First-principles data

Calculations on BaCrO4 (space group Pnma) with r²SCAN (remark: doubtful: two programs disagree under PBEsol) yield an imaginary refractive index (193 nm) of 1.298.